Computed values

NiAs-type MoN (P6_3/mmc), -1% axial strain in the [1-100] direction by MACE-MPA-0 (machine-learned potential) => strain energy per atom 1.669 meV atom⁻¹, uniaxial tensile stress (negative in compression) -5.430 GPa
ZnSnO3 (C2/m), +2% axial strain in the [010] direction by PET-OMat-S (machine-learned potential) => strain energy per atom 3.184 meV atom⁻¹, uniaxial tensile stress (negative in compression) 3.977 GPa
ordered Mg0.5Zn0.5Se (P3m1), (0001) in-plane biaxial strain of -0.8% by PET-MAD-S 1.6 (machine-learned potential) => strain energy per atom 0.983 meV atom⁻¹, average in-plane normal stress (+ tensile, − compressive) -0.811 GPa
Co5Pd3 (P-6m2), +1% uniaxial strain along [0001], other dimensions held by MEAM (force field) => strain energy per atom 1.265 meV atom⁻¹, uniaxial tensile stress (negative in compression) 3.168 GPa
ZrPtSi (Pnma), +3% (001) biaxial strain, out-of-plane dimension fixed by PBEsol => strain energy per atom 37.50 meV atom⁻¹, average in-plane normal stress (+ tensile, − compressive) 11.58 GPa
ordered Zn0.5Hg0.5S0.5Se0.5 (R3m), uniaxial ε_[11-20] = +2%, ε_⊥ = 0 by Stillinger-Weber (force field) => strain energy per atom 3.344 meV atom⁻¹, uniaxial tensile stress (negative in compression) 2.216 GPa
CsO3Cl (Pnma), +3.6% (001) biaxial strain, out-of-plane dimension fixed by PET-OMat-S (machine-learned potential) => strain energy per atom 3.799 meV atom⁻¹, average in-plane normal stress (+ tensile, − compressive) 0.625 GPa
wurtzite ZnO (P63mc), +3.6% shear strain between [0001] and [11-20] by PBE => strain energy per atom 1.855 meV atom⁻¹, shear stress 1.327 GPa
Ca4PSbO (I4mm), +1.6% biaxial strain in the (001) plane by SevenNet-l3i5 (machine-learned potential) => strain energy per atom 4.585 meV atom⁻¹, average in-plane normal stress (+ tensile, − compressive) 1.826 GPa
tetragonal InTe (I4/mcm), [001]–[100] shear strain: +4.5% by SevenNet-0 (machine-learned potential) => strain energy per atom 0.370 meV atom⁻¹, shear stress 0.136 GPa
CdPb3Te4 (Pm-3m), +2.4% (001) biaxial strain, out-of-plane dimension fixed by GFN1-xTB (tight binding) => strain energy per atom 25.11 meV atom⁻¹, average in-plane normal stress (+ tensile, − compressive) 5.176 GPa
Ba2HfPbO6 (P4/mmm), -1.2% axial strain in the [001] direction by r²SCAN => strain energy per atom 1.723 meV atom⁻¹, uniaxial tensile stress (negative in compression) -3.088 GPa
ordered RuGe0.2Si0.8 (R-3m), [1-100]–[11-20] shear strain: +1.2% by SevenNet-l3i5 (machine-learned potential) => strain energy per atom 0.332 meV atom⁻¹, shear stress 0.680 GPa
ordered PbS0.25Se0.375Te0.375 (Pmm2), +2% axial strain in the [001] direction by SevenNet-l3i5 (machine-learned potential) => strain energy per atom 1.836 meV atom⁻¹, uniaxial tensile stress (negative in compression) 0.866 GPa
CoNiSi4 (C2/m), [010]–[001] shear strain: +6.75% by GFN1-xTB (tight binding) => strain energy per atom 6.917 meV atom⁻¹, shear stress 2.421 GPa
W3MoS8 (P-6m2), +1.5% biaxial strain in the (0001) plane by GFN1-xTB (tight binding) => strain energy per atom 5.259 meV atom⁻¹, average in-plane normal stress (+ tensile, − compressive) 3.203 GPa
cubic SrTiO3 (Pm-3m), -3.6% biaxial strain in the (110) plane, other dimensions held by MACE-MPA-0+D3(BJ) (machine-learned potential) => strain energy per atom 46.14 meV atom⁻¹, average in-plane normal stress (+ tensile, − compressive) -18.64 GPa
antiperovskite Ti3AlN, -1.5% axial strain in the [110] direction by PBE => strain energy per atom 0.582 meV atom⁻¹, uniaxial tensile stress (negative in compression) -1.882 GPa
CoNi3Si8 (Pmmm), +1.5% biaxial strain in the (001) plane by GFN1-xTB (tight binding) => strain energy per atom 2.286 meV atom⁻¹, average in-plane normal stress (+ tensile, − compressive) 1.806 GPa
SnWO5 (Cc), -2% axial strain in the [010] direction by PET-OMat-S (machine-learned potential) => strain energy per atom 1.577 meV atom⁻¹, uniaxial tensile stress (negative in compression) -2.080 GPa
TlBr, two-dimensional structure, biaxial in-plane strain ε = +0.8% by PBE => strain energy per atom 0.505 meV atom⁻¹, mean in-plane 2D stress (positive = tensile) 0.199 N/m
Ge2ZrTiO6 (R3m), +2.4% uniaxial strain along [0001], other dimensions held by PBEsol => strain energy per atom 2.664 meV atom⁻¹, uniaxial tensile stress (negative in compression) 3.053 GPa
gamma-TiCu (P4/nmm), -1.6% axial strain in the [100] direction by EAM (force field) => strain energy per atom 0.182 meV atom⁻¹, uniaxial tensile stress (negative in compression) -0.300 GPa
ZrTiO4 (Cmmm), +2% uniaxial strain along [100] by LAK => strain energy per atom 4.719 meV atom⁻¹, uniaxial tensile stress (negative in compression) 7.105 GPa